| Crystal | Symmetry | Functional | Density-of-states mass of the holes in HSE06 [mₑ] |
|---|---|---|---|
| ZnInON | Pca2_1 | HSE06 with spin-orbit coupling where it matters, at 300 K | 3.12 |